Simulation summary

a mean-field microkinetic model on optB88-vdW//rev-vdW-DF2 (worse than guessing on published processes) gives thermal ALD of Rh on Rh(111) from Rh(MeCp)(chd), then O2, then H2 (doses: 10 Pa for 2 s then 100 Pa for 10 s then 100 Pa for 10 s, with 5 s purges, chd: 1,3-cyclohexadiene) (remark: this model missed its lab check; the model has no sink for the precursor's carbon, so any that stays limits growth; self-limited growth; not yet steady) a net Rh growth per cycle (100 °C) of 0.41 atoms/nm². PBEsol ΔSCF on r2SCAN+rVV10 geometries predicts that a C atom (in a molecule with no bond to the surface; bonded to H and 2 C; one of 3 alike) of intact adsorbed Ir(acac)3 on hydroxylated α-Al2O3(0001) surface with 15.3 bridging OH groups per nm² (surface coverage 0.73 nm⁻²) (remark: its lab check passed, but had no case like this) has a core-level C 1s binding energy (from the vacuum level of the adsorbate-free surface, calibrated to one measured line) of 288.76 eV. r²SCAN gives manganese incorporated on the gallium sublattice (Mn_Ga) in GaP (gallium phosphide) (spin-polarized, total moment 4 μB at charge state 0 and 5 μB at charge state -1) a mass-weighted displacement ΔQ between the charge states (0/-1) of 1.28 amu^½ Å and a largest displacement of an atom between the charge states (0/-1) of 0.05 Å. r2SCAN+rVV10 predicts that Mg_4 on clean Ge(100)-p(2×2) with buckled dimers (non-reacted adsorption configuration) (remark: this method missed its lab check; an atom lies within the surface; may include a change of the surface itself; the flat form isn't level) has an energy of the heaped or upright form less the flat-lying form of 1.02 eV.